{"formula": "Nb2Ba4O9", "sg": "P321, no. 150", "xc": "HSEsol", "formation energy [eV per atom]": -3.08}